Cd₃MgSeTe₃ (#156)
functional: DFT (r2SCAN)
lattice constant a: 4.547 Å
lattice constant c: 14.85 Å
density: 5.139 g/cm³
mean distance to the nearest neighbour: 2.757 Å